DFT results

[r2SCAN+U] Tl2VO3 in Pm (remark: the magnetic order is undecided): net magnetic moment μ = 0.17 μ_B/atom
[r²SCAN] TiOs2Zn in Fm-3m: net magnetic moment μ = 0.00 μ_B/atom
[r²SCAN] Li8Al6Ti6TaNb9O50 in P1: net magnetic moment μ = 0.00 μ_B/atom
[PBEsol] HfBeGa2 in P4/mmm: net magnetic moment μ = 0.00 μ_B/atom
[r²SCAN] LaPd4Ag in Cmmm: net magnetic moment μ = 0.00 μ_B/atom
[r²SCAN] Li2BiSbO6 in R3: net magnetic moment μ = 0.00 μ_B/atom
[r²SCAN] TiV3Mn6Fe8Si6 in Pmmm: net magnetic moment μ = 0.00 μ_B/atom
[r2SCAN+D4] CuGaAlF7 in P-1: net magnetic moment μ = 0.00 μ_B/atom
[r2SCAN+rVV10] Nb5AlSn2 in I4/mcm: net magnetic moment μ = 0.00 μ_B/atom
[r²SCAN] TiWN2 in P-6m2: net magnetic moment μ = 0.00 μ_B/atom
[r²SCAN] PtO2 in Fd-3m: net magnetic moment μ = 0.00 μ_B/atom
[r²SCAN] Cs4HgGa2SiTe8 in Cc: net magnetic moment μ = 0.00 μ_B/atom
[r2SCAN+U] BeWO4 in I4_1/amd: net magnetic moment μ = 0.00 μ_B/atom
[r2SCAN+rVV10] Mo2SiTeSe5 in P2: net magnetic moment μ = 0.00 μ_B/atom
[r2SCAN+U+rVV10] CoAlO3 in R-3: net magnetic moment μ = 0.00 μ_B/atom
[r2SCAN+rVV10] BaGe2Te2Se3 in I4_1/amd: net magnetic moment μ = 0.00 μ_B/atom